PBEsol gives Mg3Pd2 (P-3m1) a density of states within about 0.2 eV of the Fermi level of 0.378 states/eV per atom, a Drude plasma energy (mean over directions) of 6.547 eV, a Drude plasma energy (in the basal plane) of 6.452 eV, a Drude plasma energy (along c) of 6.734 eV, a resistivity times mean free path, ρλ (mean over directions) of 10.38 10⁻¹⁶ Ω m² and a resistivity times mean free path, ρλ (in the basal plane) of 10.86 10⁻¹⁶ Ω m².

LAK gives wurtzite Si0.5Ge0.5 a calculated band gap of 1.06 eV. When Si0.5Ge0.5 (alloy, amorphous) is measured, the optical gap is 1.43 eV (film, hydrogenated a-Si,Ge:H, about 50 at.% Ge, magnetron sputtered, Tauc plot).

PBEsol predicts that AsGa6P5 (P-4m2) has a lattice constant a of 3.870 Å, a lattice constant c of 16.41 Å, a density of 4.379 g/cm³ and a mean distance to the nearest neighbour of 2.364 Å.

PET-OMat-S (machine-learned potential) gives Sn2GeSi7 (Cm) (+2% biaxial strain in the (010) plane) an energy relative to the unstrained cell of 8.591 meV/atom and a mean in-plane stress, positive in tension of 2.902 GPa.

PBE predicts that K4Cd2CS2 (P4/mmm) (at 0.5 GPa) has a density of states within about 0.2 eV of the Fermi level of 0.500 states/eV per atom.

PBEsol gives ZrTi5N6 (C2/m) (-1% biaxial strain in the (001) plane) a density of states within about 0.4 eV of the Fermi level of 0.415 states/eV per atom.

LDA gives TaNbC (P3m1) (+1.5% biaxial strain in the (0001) plane) a density of states within about 0.2 eV of the Fermi level of 0.356 states/eV per atom, an energy relative to the unstrained cell of 10.98 meV/atom and a mean in-plane stress, positive in tension of 8.080 GPa.

EAM (force field) predicts that Co2FePd (Pmmm) has a shear modulus (Hill average) of 49.23 GPa, a Young's modulus (Hill average) of 134.5 GPa, a Poisson's ratio (Hill average) of 0.366, a longitudinal speed of sound in a polycrystal of 4.962 km/s, a transverse speed of sound in a polycrystal of 2.281 km/s and an elastic Debye temperature of 331.6 K.

LDA gives rhombohedral neodymium oxyfluoride (R-3m) a largest spin moment on one atom of 2.983 μB.

r²SCAN+D3(BJ) gives Sc2TeSe (P3m1) (+1.6% biaxial strain in the (0001) plane) an energy relative to the unstrained cell of 3.838 meV/atom and a mean in-plane stress, positive in tension of 1.569 GPa.

optB88-vdW gives Cd2MgSe4Zn (Cm) a mean electron effective mass of 0.10 m_e.

PET-OMat-S (machine-learned potential) predicts that As3GaIn2 (P3m1) has a volume of 27.7 Å³/atom.

rev-vdW-DF2 predicts that h-boron nitride (under biaxial strain of +0.75% in the (0001) plane) has a strain normal to the (0001) plane of 0.127 %.

PBE gives MoO6Te (Cmcm) a calculated smallest direct gap of 0.194 eV.

PBE gives B4 magnesium oxide a formation energy of -2.66 eV/atom. Experiment gives MgO (Fm-3m) a formation enthalpy of -601.6 kJ/mol.

PBEsol predicts that CdMgSe10Zn8 (P3m1) has a mean electron effective mass of 0.10 m_e.

LDA+U predicts that hafnium germanate (Pmn21) has a hole mass (harmonic mean over directions) of 1.702 m_e.

PBEsol predicts that ordered CdSe0.5Te0.5 (R3m) has a volume of 31.2 Å³/atom.

PBE gives an ultrathin sheet of Sb2Se2Te a mean in-plane Young's modulus of the sheet of 58.37 N/m.

PBE gives Ge3Ni2SiZr18 (Pmmm) a formation energy of -0.29 eV/atom.

r2SCAN gives Al2BiLaO6 (P4/nbm) a hole mass (harmonic mean over directions) of 1.036 m_e.

MACE-MPA-0 (machine-learned potential) gives Li3S2Se (P4/mmm) a formation energy of -0.73 eV/atom.

PBEsol gives NbVN2 (P4/mmm) a density of states within about 0.2 eV of the Fermi level of 0.712 states/eV per atom and a mean Fermi velocity of 4.858 10⁵ m/s.

r2SCAN predicts that Cs2AgSbI6 (P4/mmm) (-1.5% uniaxial strain along [110]) has a calculated band gap of 0.00 eV.